Simulation summary

With LC-ωPBE-D3(BJ)/SMD//B3LYP-D4, we obtain for the cleavage of the Si–O bond by aqueous F⁻ in the Si(OSiH3)2Cl-OSiH3 cluster model of SiO2 (3 additional explicit H₂O, etchant at 1 mol L⁻¹, associative reaction path) (remark: this method missed its lab check; the change with temperature is unreliable; a lower path may exist) a log10(k_Eyring/s⁻¹) per bond at 80 °C with 1 mol/L etchant of -3.6. With LC-ωPBE-D3(BJ)/SMD//B3LYP-D4, we obtain for Ge-H scission by HF (aq., Ge(SiH3)2(OH)-H cluster for SiGe) (3 additional explicit H₂O, etchant at 1 mol L⁻¹, associative reaction path) (remark: this method missed its lab check; the change with temperature is unreliable; ωB97M-V's barriers for Ge and SiGe are far above those from measured etch rates) a log10(k_Eyring/s⁻¹) per bond at 80 °C with 1 mol/L etchant of -7.6. Calculations on hydrolysis of the Si–Ge bond in the SiGe cluster model SiH(GeH3)(OH)-GeH3 by H2O in aqueous solution (neat H₂O, direct path not via an adduct, 3 added explicit H₂O) with LC-ωPBE-D3(BJ)/SMD//B3LYP-D4 (remark: this method missed its lab check; the change with temperature is unreliable; ωB97M-V's barriers for Ge and SiGe are far above those from measured etch rates) yield a common logarithm of the transition-state theory (TST) rate per bond per second in pure water at 80 °C of -3.0 and a common logarithm of the transition-state theory (TST) rate per bond per second in pure water at 160 °C of -1.6. Calculations on aqueous acid attack by H3O⁺ on cluster-modeled SnO2 (Sn(OH)3-OSn(OH)3) with hydrolytic Sn-O bond rupture (reactants plus 4 explicit H2O, etchant conc. 1 M, hydrolysis route) with PBE0-D3(BJ)/SMD//B3LYP-D4 (remark: this method missed its lab check; the change with temperature is unreliable; the metal has fewer neighbors than in many solids, so may react far more easily than its film; the metal may hold too few waters; ωB97M-V's barriers on metals are below measured ones; forms with a further bridge, which can be much lower, were left out) yield a log10(k_Eyring/s⁻¹) per bond at 80 °C with 1 mol/L etchant of 6.8 and a log10(k_Eyring/s⁻¹) per bond at 160 °C with 1 mol/L etchant of 7.9. With r2SCAN-D4/SMD//B3LYP-D4, we obtain for Si-O scission by HF with H3O⁺ (aqueous, HSQ cluster model SiH3-OSiH3) (extra explicit H2O: 3, etchant: 1 mol/L, preassociated, mechanism: associative) (remark: this method missed its lab check; the change with temperature is unreliable) a log10 of the Eyring rate constant per bond (s⁻¹) at 80 °C and 1 M preassociated etchant of 3.5. Calculations on Ge–H bond cleavage in the germanium cluster model GeH(GeH3)2-H by OH⁻ in aqueous solution (no further explicit waters, etchant at 1 mol/L, direct path with no adduct) with PBE0-D3(BJ)/SMD//B3LYP-D4 (remark: this method missed its lab check; the change with temperature is unreliable; rough, as its top isn't a saddle; with so few waters the separated reactants lie too high, so the etchant seems too reactive; ωB97M-V's barriers for Ge and SiGe are far above those from measured etch rates) yield a log10(k_Eyring/s⁻¹) per bond at 80 °C with 1 mol/L etchant of -0.2. With LC-ωPBE-D3(BJ)/SMD//B3LYP-D4, we obtain for Ge(GeH3)2F-H oxidation at the Ge-H bond (Ge cluster model, oxidant: HO2⁻, solvent: water) (extra explicit H2O: 3, etchant: 1 mol/L, reaction type: multistep oxidation) (remark: this method missed its lab check; the change with temperature is unreliable; ωB97M-V's barriers for Ge and SiGe are far above those from measured etch rates) a log10(k_Eyring/s⁻¹) per bond at 80 °C with 1 mol/L etchant of -8.2. Calculations on HF-mediated Ge–O cleavage of Ge(OH)3-OSiH3 in water (cluster model for the oxide of SiGe) (3 additional explicit H₂O, etchant at 1 mol L⁻¹, associative reaction path) with LC-ωPBE-D3(BJ)/SMD//B3LYP-D4 (remark: this method missed its lab check; the change with temperature is unreliable) yield a log10(k_Eyring/s⁻¹) per bond at 80 °C with 1 mol/L etchant of 5.5. Calculations on the aqueous cleavage of the Si-H bond of Si(GeH3)(SiH3)2-H (a cluster model of SiGe) by water (3 further explicit waters, in pure water, associative path) with PBE0-D3(BJ)/SMD//B3LYP-D4 (remark: this method missed its lab check; the change with temperature is unreliable) yield a common logarithm of the transition-state theory (TST) rate per bond per second in pure water at 80 °C of -7.4 and a common logarithm of the transition-state theory (TST) rate per bond per second in pure water at 160 °C of -5.2. Calculations on the reaction of HF with GeH(GeH3)2–SiH3 (model compound for SiGe) that cleaves the Ge–Si linkage in aqueous solution (direct mechanism with no adduct intermediate, 3 additional explicit waters, etchant concentration 1 mol/L) with PBE0-D3(BJ)/SMD//B3LYP-D4 (remark: this method missed its lab check; the change with temperature is unreliable; ωB97M-V's barriers for Ge and SiGe are far above those from measured etch rates) yield a log10(k_Eyring/s⁻¹) per bond at 80 °C with 1 mol/L etchant of -17.6. Calculations on the aqueous cleavage of the Si-Si bond of Si(OH)-Si at a corner of a ten-atom cage cut from silicon and capped with H, as on a (111) face (a cluster model of silicon) by HF (3 further explicit waters, etchant at 1 mol/L, associative path) with ωB97M-V/C-PCM//B3LYP-D4 (remark: this method missed its lab check; the change with temperature is unreliable; rough, as its top isn't a saddle) yield a log10(k_Eyring/s⁻¹) per bond at 80 °C with 1 mol/L etchant of -3.1. Calculations on the aqueous cleavage of the Si-As bond of SiH2(OH)-AsH2 (a cluster model of arsenic-doped silicon) by HF (3 additional explicit H₂O, etchant at 1 mol L⁻¹, associative reaction path) with LC-ωPBE-D3(BJ)/SMD//B3LYP-D4 (remark: this method missed its lab check; the change with temperature is unreliable) yield a log10(k_Eyring/s⁻¹) per bond at 80 °C with 1 mol/L etchant of 3.4. With PBE0-D3(BJ)/SMD//B3LYP-D4, we obtain for Si–Si oxidation by ClO⁻(aq) in silicon modeled as the SiH(SiH3)2-SiH3 cluster (one-step oxidation, [etchant] = 1 M, 3 extra explicit H2O) (remark: this method missed its lab check; the change with temperature is unreliable) a log10(k_Eyring/s⁻¹) per bond at 80 °C with 1 mol/L etchant of 3.7. With PBE0-D3(BJ)/SMD//B3LYP-D4, we obtain for the aqueous cleavage of the Si-O bond of SiF3-OSi(CH3)3 (a cluster model of a silylated oxide or low-k film) by water (helped by H3PO4) (3 further explicit waters, etchant at 1 mol/L, associative path) (remark: this method missed its lab check; the change with temperature is unreliable) a log10(k_Eyring/s⁻¹) per bond at 80 °C with 1 mol/L etchant of 2.3 and a log10(k_Eyring/s⁻¹) per bond at 160 °C with 1 mol/L etchant of 2.2. With ωB97M-V/C-PCM//B3LYP-D4, we obtain for H3PO4-mediated Ge–O bond cleavage of GeH3-OH in water (3 additional explicit H₂O, etchant at 1 mol L⁻¹, associative reaction path) (remark: this method missed its lab check; the change with temperature is unreliable) a log10(k_Eyring/s⁻¹) per bond at 80 °C with 1 mol/L etchant of 2.1 and a log10(k_Eyring/s⁻¹) per bond at 160 °C with 1 mol/L etchant of 2.4. With ωB97M-V/C-PCM//B3LYP-D4, we obtain for the aqueous cleavage of the Si-F bond of SiH(SiH3)2-F (a cluster model of silicon after a halogen's etch) by acid hydrolysis with H3O⁺ (3 further explicit waters, etchant at 1 mol/L, associative path) (remark: this method missed its lab check; the change with temperature is unreliable; probably too high, as the hydronium must stay beside the bond) a log10(k_Eyring/s⁻¹) per bond at 80 °C with 1 mol/L etchant of -2.4 and a log10(k_Eyring/s⁻¹) per bond at 160 °C with 1 mol/L etchant of -1.4. With ωB97M-V/C-PCM//B3LYP-D4, we obtain for the aqueous cleavage of the Si-C bond of Si(OH)3-CH2SiH3 (a cluster model of SiC or SiCO) by HF with H3O⁺ (3 further explicit waters, etchant at 1 mol/L, its parts already together, dissociative path) (remark: this method missed its lab check; the change with temperature is unreliable) a log10 of the Eyring rate constant per bond (s⁻¹) at 80 °C and 1 M preassociated etchant of -11.1. With DLPNO-CCSD(T)/CBS//B3LYP-D4 plus ωB97M-V/SMD solvation, we obtain for the aqueous oxidation of the Si-Si bond of SiH3-SiH3 (a cluster model of silicon) by H2O2 with HF (3 further explicit waters, etchant at 1 mol/L, its parts already together, one-step oxidation) (remark: this method missed its lab check; the change with temperature is unreliable) a log10 of the Eyring rate constant per bond (s⁻¹) at 80 °C and 1 M preassociated etchant of -8.3. With PBE0-D3(BJ)/SMD//B3LYP-D4, we obtain for the aqueous cleavage of the Si-Si bond of Si(BH3⁻)(SiH3)(OH)-SiH3 (a cluster model of silicon with boron) by F⁻ (direct mechanism with no adduct intermediate, 3 additional explicit waters, etchant concentration 1 mol/L) (remark: this method missed its lab check; the change with temperature is unreliable; continuum solvation is poor at so high a charge) a log10(k_Eyring/s⁻¹) per bond at 80 °C with 1 mol/L etchant of -2.1. With r2SCAN-D4/SMD//B3LYP-D4, we obtain for Si–Si bond oxidation by H2O2 in the presence of HCl in water (Si(SiH3)(OH)2-SiH3 cluster model of Si) (3 extra explicit H2O, preassociated etchant at 1 mol/L, multistep oxidation) (remark: this method missed its lab check; the change with temperature is unreliable) a log10 of the Eyring rate constant per bond (s⁻¹) at 80 °C and 1 M preassociated etchant of 3.9. With ωB97M-V/C-PCM//B3LYP-D4, we obtain for the aqueous cleavage of the Si-O bond of Si(OH)2-O in the ring Si(OH)2O(SiH2O)3 (a cluster model of SiO2) by HF with H3O⁺ (extra explicit H2O: 3, etchant: 1 mol/L, preassociated, mechanism: associative) (remark: this method missed its lab check; the change with temperature is unreliable) a log10 of the Eyring rate constant per bond (s⁻¹) at 80 °C and 1 M preassociated etchant of -0.2. Calculations on the aqueous cleavage of the Si-Si bond of SiH(OH)-SiH2 in the ring SiH(OH)(SiH2)3 (a cluster model of amorphous silicon) by HF (3 additional explicit H₂O, etchant at 1 mol L⁻¹, associative reaction path) with DLPNO-CCSD(T)/CBS//B3LYP-D4 plus ωB97M-V/SMD solvation (remark: this method missed its lab check; the change with temperature is unreliable) yield a log10(k_Eyring/s⁻¹) per bond at 80 °C with 1 mol/L etchant of 1.9. With r2SCAN-D4/SMD//B3LYP-D4, we obtain for the aqueous cleavage of the Si-O bond of Si(CH3)-O at a corner of the cage Si4O6, whose other corners bear H (a cluster model of a low-k organosilicate) by water (helped by H3PO4) (3 further explicit waters, etchant at 1 mol/L, direct path with no adduct) (remark: this method missed its lab check; the change with temperature is unreliable) a log10(k_Eyring/s⁻¹) per bond at 80 °C with 1 mol/L etchant of 1.2 and a log10(k_Eyring/s⁻¹) per bond at 160 °C with 1 mol/L etchant of 1.5. Calculations on the wet-chemical oxidation of the Si-Ge bond in native-oxide-capped SiGe (Si(OSiH3)3-GeH3 cluster) by aqueous PAA (peracetic acid) (extra explicit H2O: 3, etchant: 1 mol/L, reaction type: multistep oxidation) with ωB97M-V/C-PCM//B3LYP-D4 (remark: this method missed its lab check; the change with temperature is unreliable; ωB97M-V's barriers for Ge and SiGe are far above those from measured etch rates) yield a log10(k_Eyring/s⁻¹) per bond at 80 °C with 1 mol/L etchant of -4.0.